Compound, Space group, Case, Method, Displacement d_max of the most displaced host atom [Å]
Hf₃ZrO₈, "I4̄2m, tetragonal", "neutral oxygen interstitial, cell size N_atoms = 24", PBEsol, 0.646
InCu₇O₄, "C2/m, monoclinic", "neutral indium interstitial, cell size N_atoms = 36", r2SCAN, 2.454
romarchite (stannous oxide), -, "neutral hydrogen interstitial, -0.75% biaxial strain in the (001) plane, 32-atom supercell", PBE+D3(BJ), 0.481
MgCdZn2S4, P3m1, "neutral S interstitial, under +1.5% of biaxial strain in the (0001) plane, 32-atom cell", PBEsol, 1.173
IrPtGeSi, "Pmc2₁, orthorhombic", "neutral nitrogen interstitial, cell size N_atoms = 32", PBEsol, 0.408
HfZrN₂, "P6̄m2, hexagonal", "neutral hydrogen interstitial, cell size N_atoms = 36", PBEsol, 0.040
face-centered cubic gold, -, "neutral oxygen interstitial, cell size N_atoms = 27", PBEsol, 0.197
TiSnS₄, "P3m1, trigonal", "neutral oxygen interstitial, cell size N_atoms = 24", PBE+D3(BJ), 0.813
InAl₃N₃P, "Cm, monoclinic", "neutral nitrogen interstitial, cell size N_atoms = 24", PBEsol, 0.831
Ge₃C, "R3m, rhombohedral", "neutral germanium monovacancy (next to 1 C), cell size N_atoms = 28", PBE, 0.533
Si₆Sn₃GeC₂, "P3, trigonal", "neutral silicon monovacancy (site 2 of 2), cell size N_atoms = 36", PBEsol, 0.431
fluorite-type cobalt disilicide, -, "neutral silicon interstitial, cell size N_atoms = 24", PBE, 1.913